DFT results

TiRu2Si, (110) thin film, t ≈ 15 Å, outermost Si atoms replaced with Pb by r²SCAN → work function φ 4.14 eV
Tm, (001) thin film, t ≈ 8 Å, outermost Tm atoms replaced with La by HSE03 → work function φ 2.74 eV
MgCN2(10-10) surface in R-3m, #166, 7.5 Å thin film by PBEsol → work function φ 4.28 eV
Cu2Zn3(1 0 0) surface in Fdd2, #43, 4.3 Å thin film by BEEF-vdW → work function φ 4.67 eV
NiZrGeAs in P4/nmm, (100) surface, 7.4 Å film by HSE06 → work function φ 4.52 eV
RuIrO4(1 0 0) surface in I41md, #109, 9.5 Å thin film by HSE06 → work function φ 6.14 eV
CuGeP2(1 1 0) surface in I-42d, #122, 3.7 Å thin film by r2SCAN+D3(BJ) → work function φ 5.46 eV
Sc4RhPd3(1 1 0) surface in P4/mmm, #123, 11.3 Å thin film by PBEsol → work function φ 3.78 eV